Computed values

When the (110) surface of TaRhAl2 [P4/mmm] (8.3 Å film) is calculated with HSE06 (remark: doubtful: it includes the strain energy of another functional's geometry), the specific surface energy is 2.2 J/m2.
When the (010) surface plane of Cr₂Ag₂SbS₆ [C2/m] (thickness t = 10.7 Å) is calculated with SevenNet-l3i5 (machine-learned potential), the specific surface energy is 0.3 J/m2.
When the (100) surface plane of Cu₂NiAsS₄ [I4̄2m] (thickness t = 7.8 Å) is calculated with HISS (remark: doubtful: it includes the strain energy of another functional's geometry), the specific surface energy is 0.4 J/m2.
When the (100) surface plane of Au₃Cu [I4/mmm] (thickness t = 5.9 Å) is calculated with LDA (remark: doubtful: it includes the strain energy of another functional's geometry), the specific surface energy is 1.8 J/m2.
We ran PET-OMAD-S (machine-learned potential) on the (101̄1) surface plane of WRh₃ [P6₃/mmc] (thickness t = 15.9 Å) and found that its specific surface energy is 2.9 J/m2.
When the (101̄0) surface plane of Zr₃PdAu₂Zn₃ [P6̄2m] (thickness t = 12.9 Å) is calculated with HISS (remark: doubtful: it includes the strain energy of another functional's geometry), the specific surface energy is 2.0 J/m2.
When the (110) surface plane of MgZr₂Pt [P4mm] (thickness t = 9.4 Å) is calculated with r2SCAN+SOC (remark: doubtful: it includes the strain energy of another functional's geometry), the specific surface energy is 1.5 J/m2.
We ran mBEEF on the (100) surface plane of Bi₂Se₃ [P2₁/m] (thickness t = 7.2 Å) (remark: doubtful: it includes the strain energy of another functional's geometry) and found that its specific surface energy is 0.1 J/m2.
When the (112̄0) surface plane of VB₃ [R3̄m] (thickness t = 5.8 Å) is calculated with HSE06 (remark: doubtful: it includes the strain energy of another functional's geometry), the specific surface energy is 3.5 J/m2.
When the (010) surface plane of SrNiF₄ [Cmc2₁] (thickness t = 14.3 Å) is calculated with PET-OMat-S+D3(BJ) (machine-learned potential) (remark: not the ground state), the specific surface energy is 0.5 J/m2.
When the (100) surface plane of CaMg₂Cu₄ [I4/mmm] (thickness t = 16.4 Å) is calculated with r2SCAN, the specific surface energy is 1.2 J/m2.
When the (101̄0) surface plane of SrNiSi₂ [R3̄m] (thickness t = 6.7 Å) is calculated with r2SCAN, the specific surface energy is 1.3 J/m2.